Relaxed structures from a DFT study of N on O's site near the interface of SiO2 on the polar faces of Al0.25Ga0.75N

They can include metastable forms and reference structures, such as a clean host or a free molecule. Learned potentials proposed many of the starting structures, and made any amorphous part.

A periodic cell (Al40Ga118H12N151O145Si66, charge +1), relaxed in HSE06:
532
Lattice="11.0371 11.4701 0 -11.9201 11.4701 0 0.8757 -0.6175 24.9292" pbc="T T T"
N -2.984 7.176 0.497
N -9.176 8.836 0.458
N 2.303 8.834 0.462
N -3.422 18.65 0.489
N -6.854 11.061 0.601
N 4.627 11.062 0.601
N -2.075 4.154 0.698
N 3.298 5.713 0.728
N 0.164 6.441 0.719
N -6.056 7.931 0.701
N 5.425 7.932 0.697
N -2.513 15.626 0.694
N 2.856 17.183 0.734
N -0.276 17.912 0.721
N -5.678 16.361 0.752
N 5.799 16.361 0.761
N -1.106 1.132 0.945
N 1.036 3.389 0.862
N -0.721 9.56 0.857
N -3.694 10.32 0.86
N 7.785 10.32 0.858
N -10.035 11.882 0.88
N 1.443 11.88 0.887
N -1.544 12.603 0.944
N -4.693 13.373 0.879
N 6.784 13.372 0.887
N 0.597 14.86 0.867
N -1.162 21.032 0.856
N -7.783 14.16 0.962
N 3.693 14.161 0.971
Ga -1.183 7.709 1.238
Ga -7.384 9.298 1.224
Ga 4.097 9.299 1.223
Ga -1.623 19.181 1.238
Ga -0.322 4.694 1.347
Ga -3.448 5.406 1.258
Ga 1.924 7.028 1.275
Ga -4.259 8.51 1.313
Ga 7.222 8.51 1.311
Al -10.422 10.062 1.288
Al 1.055 10.06 1.292
Ga -8.172 12.315 1.323
Ga 3.307 12.314 1.325
Ga -0.762 16.166 1.349
Ga -3.888 16.877 1.25
Ga 1.484 18.501 1.277
Ga -2.465 2.391 1.419
Ga 2.791 3.969 1.43
Al 5.022 6.171 1.379
Al -1.99 10.854 1.442
Al 9.489 10.852 1.445
Ga -5.126 11.553 1.358
Ga 6.352 11.552 1.362
Ga -2.905 13.863 1.414
Ga 2.349 15.441 1.44
Al 4.579 17.642 1.387
Al 0.595 1.651 1.467
Al 0.154 13.122 1.472
Ga -6.009 14.638 1.506
Ga 5.468 14.639 1.514
N -3.442 5.448 3.248
N -1.203 7.718 3.216
N -7.37 9.225 3.227
N 4.111 9.226 3.228
N 1.106 9.98 3.211
N -3.881 16.918 3.242
N -1.643 19.188 3.219
N 0.664 21.449 3.208
N 0.629 1.64 3.33
N -0.307 4.688 3.292
N 5.009 6.216 3.281
N 1.976 7.011 3.261
N -4.318 8.482 3.261
N 7.163 8.482 3.262
N -2.032 10.793 3.315
N 9.447 10.791 3.319
N -5.144 11.557 3.308
N 6.336 11.556 3.314
N -8.191 12.322 3.295
N 3.29 12.322 3.299
N 0.19 13.112 3.335
N -0.746 16.158 3.295
N 4.567 17.686 3.287
N 1.534 18.48 3.265
N 2.811 3.994 3.364
N -2.943 13.874 3.357
N 8.534 13.873 3.363
N -6.008 14.673 3.417
N 5.47 14.673 3.427
N 2.371 15.465 3.375
Ga 1.033 3.434 3.944
Ga -2.085 4.21 3.926
Al 3.265 5.745 3.906
Ga 0.167 6.48 3.872
Ga -2.964 7.221 3.892
Al -6.053 7.987 3.867
Al 5.426 7.985 3.864
Al 2.388 8.755 3.884
Ga -0.695 9.498 3.859
Ga -3.817 10.272 3.913
Ga 7.663 10.27 3.917
Ga -6.902 11.017 3.92
Ga 4.577 11.018 3.923
Ga -9.967 11.794 3.877
Ga 1.514 11.795 3.882
Ga -1.593 12.591 3.929
Ga 9.886 12.591 3.93
Ga -7.795 14.123 3.946
Ga -2.525 15.679 3.925
Al -5.596 16.443 3.917
Al 5.88 16.445 3.924
Al 2.824 17.217 3.916
Ga -0.273 17.949 3.877
Ga -3.403 18.688 3.892
Al 1.946 20.226 3.886
Ga -1.134 20.967 3.862
Ga -4.707 13.341 3.968
Ga 6.771 13.341 3.975
Ga 3.683 14.122 3.956
Ga 0.593 14.905 3.953
N 3.235 5.749 5.81
N 0.189 6.449 5.847
N -2.954 7.245 5.845
N -6.061 8.022 5.78
N 5.418 8.021 5.779
N 2.41 8.735 5.814
N -0.701 9.509 5.807
N -9.979 11.805 5.825
N 1.507 11.808 5.832
N -5.59 16.438 5.813
N 5.885 16.439 5.822
N 2.795 17.22 5.822
N -3.394 18.711 5.848
N 1.965 20.204 5.815
N -1.143 20.978 5.814
N 0.998 3.438 5.875
N -2.035 4.214 5.874
N -3.853 10.306 5.872
N 7.625 10.303 5.879
N -6.878 11.004 5.886
N 4.604 11.005 5.894
N -1.596 12.579 5.865
N 9.88 12.577 5.869
N -4.725 13.306 5.904
N 6.752 13.305 5.915
N -7.803 14.114 5.887
N 3.677 14.112 5.901
N 0.561 14.911 5.886
N -2.474 15.681 5.874
N -0.252 17.918 5.854
Ga 2.782 3.951 6.448
Al -0.29 4.694 6.442
Al 1.931 6.975 6.412
Ga -1.174 7.741 6.449
Al -7.332 9.25 6.446
Al 4.147 9.251 6.443
Ga 1.056 10.027 6.442
Ga -2.045 10.777 6.44
Ga 9.434 10.775 6.442
Ga 8.546 13.867 6.449
Al 1.49 18.447 6.422
Ga 0.618 21.497 6.449
Ga 0.621 1.618 6.464
Ga -3.398 5.466 6.508
Ga 5.013 6.237 6.486
Ga -4.302 8.506 6.49
Ga 7.178 8.499 6.486
Al -5.152 11.553 6.478
Al 6.329 11.552 6.483
Ga -8.218 12.306 6.473
Ga 3.265 12.305 6.488
Ga 0.179 13.088 6.467
Ga -2.934 13.863 6.45
Ga -6.021 14.652 6.481
Ga 5.458 14.656 6.49
Ga 2.345 15.423 6.462
Al -0.732 16.162 6.452
Ga -3.838 16.926 6.508
Ga 4.573 17.716 6.5
Ga -1.613 19.208 6.452
N -0.288 4.663 8.326
N 1.935 6.952 8.317
N -0.73 16.13 8.339
N 1.493 18.423 8.33
N 0.65 1.571 8.411
N 2.808 3.908 8.386
N -1.201 7.767 8.396
N -7.297 9.225 8.362
N 4.184 9.231 8.365
N 1.066 10.086 8.407
N -2.038 10.762 8.377
N 9.435 10.758 8.386
N -5.158 11.573 8.375
N 6.329 11.571 8.393
N -8.248 12.347 8.432
N 0.216 13.041 8.413
N -2.938 13.848 8.37
N 8.541 13.858 8.373
N -6.054 14.69 8.438
N 2.381 15.377 8.403
N -1.643 19.233 8.403
N 0.626 21.556 8.418
N -3.444 5.446 8.461
N 5.061 6.231 8.482
N -4.344 8.48 8.456
N 7.133 8.469 8.459
N 3.248 12.339 8.462
N 5.43 14.693 8.453
N -3.883 16.903 8.464
N 4.623 17.711 8.498
Ga 0.117 6.458 8.92
Ga 2.379 8.755 8.886
Al -7.802 14.138 8.931
Ga -0.32 17.927 8.93
Ga 1.946 20.225 8.906
Ga 1.031 3.384 9.029
Ga -2.057 4.179 8.993
Ga 3.279 5.669 9.013
Ga -3.818 10.279 8.991
Ga 7.661 10.263 8.986
Ga -6.913 11.034 9.014
Ga 4.583 11.025 9.027
Al -9.965 11.833 9.033
Al 1.513 11.824 9.031
Ga -1.607 12.564 8.961
Ga 9.87 12.567 8.954
Ga -4.708 13.373 9.012
Ga 6.777 13.383 9.004
Al 3.687 14.139 8.956
Ga 0.598 14.852 9.031
Ga -2.499 15.626 9.007
Ga 2.843 17.147 9.029
Ga -2.964 7.242 9.094
Al -6.051 8.004 9.146
Al 5.416 7.986 9.123
Ga -0.702 9.532 9.061
Al -5.598 16.41 9.126
Al 5.885 16.422 9.134
Ga -3.404 18.693 9.086
Ga -1.142 21 9.061
N 0.156 6.486 10.843
N 2.361 8.68 10.815
N -7.836 14.185 10.77
N 3.667 14.17 10.807
N 1.921 20.15 10.846
N -2.038 4.134 10.9
N -3.783 10.29 10.908
N 7.679 10.257 10.923
N -1.612 12.579 10.864
N 9.847 12.581 10.857
N -2.48 15.568 10.919
N -0.287 17.957 10.858
N 0.981 3.296 10.981
N 3.2 5.708 11
N -2.944 7.248 11.034
N -6.946 11.016 11.005
N -9.938 11.848 10.993
N 1.557 11.831 10.982
N -4.66 13.38 10.961
N 6.839 13.38 10.97
N 0.563 14.769 10.979
N 2.766 17.18 11.017
N -3.393 18.7 11.035
Al 1.877 6.944 11.132
N 5.323 8.049 11.108
N -6.132 8.072 11.139
N -0.652 9.573 11.06
N 4.595 11.004 11.101
N -5.605 16.391 11.093
N 5.881 16.393 11.1
N -1.099 21.043 11.062
Al 1.439 18.414 11.162
Ga 3.35 12.431 11.448
Al 0.536 1.523 11.539
Ga -0.277 4.681 11.516
Ga -10.304 10.036 11.533
Ga -2.045 10.826 11.528
Ga 9.429 10.826 11.535
Ga -5.123 11.579 11.506
Ga 6.428 11.593 11.488
Ga -8.122 12.456 11.47
Al 0.113 12.997 11.54
Al -2.89 13.83 11.537
Al 8.61 13.877 11.495
Ga -0.716 16.132 11.509
Ga 2.743 3.878 11.639
Ga 7.18 8.494 11.611
Al 3.931 9.29 11.632
Ga 1.167 10.024 11.559
Ga -6.098 14.539 11.569
Ga 5.401 14.548 11.588
Ga -3.311 5.42 11.657
Ga -1.146 7.736 11.721
Ga -4.258 8.545 11.678
Al -7.531 9.328 11.655
Ga 2.311 15.353 11.654
Ga -3.757 16.856 11.656
Ga -1.589 19.2 11.714
Ga 4.961 6.189 11.786
Ga 4.537 17.685 11.799
O -6.836 13.481 13.032
O -8.751 9.715 13.107
O 2.603 9.671 13.078
O 4.792 13.409 13.062
O 0.179 0.898 13.156
O -2.109 2.294 13.197
H 2.793 3.784 13.164
O -0.094 5.17 13.25
H -0.927 7.852 13.238
O -0.19 12.406 13.155
O -2.58 13.611 13.227
H 2.388 15.223 13.176
O -0.52 16.623 13.239
H -1.461 19.352 13.243
O -4.977 11.411 13.275
O -2.774 5.289 13.373
O -3.951 8.93 13.443
O 7.29 11.586 13.364
O -3.206 16.723 13.369
O 7.224 8.813 13.452
O 4.964 6.078 13.618
N 8.785 11.161 13.573
O 4.542 17.525 13.626
O -2.388 11.046 13.702
Si -1.605 12.55 13.932
Si 9.833 12.68 13.927
Si -3.974 10.423 14.022
Si -1.389 5.287 14.186
Si 7.465 10.149 14.227
Si -1.816 16.7 14.176
Si -6.709 13.762 14.64
O 3.355 7.772 14.706
Si -8.442 9.271 14.688
Si 2.931 9.31 14.672
Si 4.824 13.78 14.655
O 2.833 19.155 14.668
O 4.23 10.257 14.842
O -5.532 14.899 14.785
O 5.962 14.944 14.785
O -7.058 10.032 14.942
Si 4.156 6.382 14.976
Si 3.708 17.82 14.972
O -8.178 14.226 15.139
O 3.335 14.165 15.145
O -1.293 4.071 15.246
O 2.993 5.27 15.236
O -1.392 6.602 15.17
O -1.712 15.474 15.215
O 2.582 16.671 15.235
O -1.813 18.019 15.154
O -0.861 1.524 15.462
O -4.535 10.509 15.547
O -6.321 12.495 15.548
O -1.269 12.923 15.465
O 6.708 10.335 15.607
O 5.293 12.526 15.567
O 1.169 3.26 15.685
O 0.752 14.671 15.684
Si 2.701 3.784 15.817
O -9.573 9.564 15.808
O 1.816 9.552 15.809
Si 2.279 15.197 15.825
O -3.724 5.629 15.897
Si -6.081 10.934 15.859
Si 5.213 10.962 15.902
O -4.152 17.062 15.887
Si -0.395 3.006 16.019
Si -0.82 14.406 15.998
Si -4.783 15.546 16.074
Si 6.702 15.588 16.082
O -6.43 6.565 16.342
O 5.07 6.565 16.339
Si -2.531 6.701 16.295
Si -2.964 18.146 16.259
O 8.658 8.301 16.422
O -2.861 8.288 16.543
O -0.976 21.125 16.612
O -0.595 9.686 16.679
O -3.755 14.486 16.724
O 7.726 14.517 16.719
Si 0.55 20.874 17.149
Si 0.93 9.41 17.179
O -5.962 15.738 17.171
O 5.514 15.746 17.173
Si 9.499 9.397 17.308
O 2.988 3.821 17.382
Si -2.041 9.417 17.38
O -6.536 10.599 17.363
O 4.674 10.607 17.356
O 2.563 15.243 17.393
O 8.629 10.753 17.538
O -0.841 3.065 17.583
O -1.273 14.507 17.561
Si 5.599 5.759 17.68
O -2.016 6.194 17.745
O -2.907 10.76 17.664
Si 5.15 17.239 17.682
O -2.459 17.719 17.73
O 1.053 7.954 17.924
O 0.645 19.422 17.905
Si -2.402 2.982 18.068
Si -2.828 14.441 18.063
O -10.049 10.555 18.219
O 1.421 10.553 18.24
O -4.56 6.288 18.506
O 6.925 6.295 18.491
O 4.396 5.636 18.739
Si 2.684 16.081 18.749
O 3.945 17.102 18.736
Si 3.127 4.623 18.754
O 8.411 13.055 18.823
O -2.058 20.387 18.806
Si -3.048 5.789 18.928
O -1.634 8.929 18.872
Si -6.545 11.039 18.917
Si 4.885 11.024 18.918
Si 8.021 11.502 18.874
O -3.042 13.082 18.885
O 1.377 17.016 18.944
Si -3.48 17.272 18.909
O 1.826 5.559 18.97
O 6.445 11.348 19.007
Si -3.461 11.537 18.997
O -3.302 15.664 19.027
O -2.89 4.174 19.062
O -7.447 12.379 19.099
O -5.031 11.441 19.23
O 4.067 12.397 19.174
Si 1.372 7.079 19.28
Si 0.947 18.542 19.263
O 3.364 3.433 19.806
O 4.447 9.741 19.813
O -7.049 9.756 19.79
Si -10.249 11.096 19.75
Si 1.234 11.104 19.768
O 2.925 14.916 19.829
O 2.099 1.166 19.979
O 2.604 7.822 20.011
O 1.657 12.65 19.976
O 2.184 19.269 19.998
Si 9.934 9.848 20.144
O 11.164 10.881 20.138
Si -8.344 13.328 20.077
Si 3.127 13.345 20.117
Si -1.538 9.856 20.206
O 8.626 10.778 20.188
O -0.294 10.875 20.19
O -2.571 6.5 20.289
O 0.094 6.903 20.279
O -2.82 10.815 20.299
O -3.005 17.974 20.274
O -0.339 18.384 20.26
Si -8.22 9.104 20.71
Si 3.259 9.108 20.73
O -9.377 10.229 20.793
O 2.137 10.267 20.809
Si -1.731 18.61 21.047
Si -1.297 7.135 21.064
O -1.442 8.727 21.335
O -1.898 20.205 21.288
O -7.574 13.364 21.491
O 3.867 13.383 21.546
O -6.131 11.222 22.107
O 5.367 11.245 22.092
O -7.845 8.661 22.232
O 3.634 8.665 22.248
O -1.386 6.468 22.568
Si -6.676 12.638 22.598
Si 4.799 12.642 22.614
O -1.822 17.953 22.554
O 5.367 4.214 23.23
O -5.335 8.639 23.18
O 6.142 8.646 23.179
O 4.925 15.686 23.235
O 0 4.288 23.301
O 1.568 7.307 23.264
O -0.443 15.77 23.295
O 1.126 18.783 23.261
O -1.266 1.922 23.395
O -2.694 4.105 23.402
O 2.768 4.703 23.355
O -4.079 6.259 23.411
O 7.403 6.267 23.403
O -5.487 13.421 23.375
O -1.698 13.396 23.39
O 5.985 13.425 23.396
O -3.133 15.577 23.397
O 2.324 16.171 23.361
O 1.552 0.874 23.525
Ga -5.455 10.378 23.538
Ga 6.026 10.386 23.531
O 1.119 12.342 23.526
O 4.679 6.622 23.559
O -2.749 8.332 23.587
O 8.733 8.338 23.575
Si 2.708 8.375 23.569
O 10.342 10.349 23.644
O -3.712 10.907 23.594
O 7.77 10.912 23.589
O 4.233 18.091 23.563
Si 2.27 19.849 23.557
Ga 1.205 5.567 23.694
Si -2.524 6.747 23.688
O -9.452 9.865 23.688
O 2.014 9.857 23.699
O -1.139 10.351 23.65
O -7.794 12.139 23.739
Ga -4.896 15.192 23.729
Ga 6.581 15.198 23.74
Ga 0.765 17.043 23.695
Si -2.961 18.224 23.678
Si -1.265 3.465 23.811
Si 6.154 7.243 23.85
O 3.7 12.101 23.755
Si -1.703 14.939 23.806
Ga -0.194 0.593 23.894
Si 4.215 5.083 23.856
Si -5.327 7.238 23.854
Ga -0.63 12.064 23.893
Si 3.772 16.552 23.861
Si -2.611 9.856 24.022
Si 8.87 9.859 24.019
Si -9.194 11.416 24.051
Si 2.284 11.407 24.06
H 1.939 2.749 24.767
H 0.103 9.043 24.767
H -3.853 12.724 24.785
H 7.623 12.726 24.793
H 1.502 14.223 24.773
H -0.341 20.514 24.766
H -6.812 13.575 24.878
H 4.668 13.582 24.888
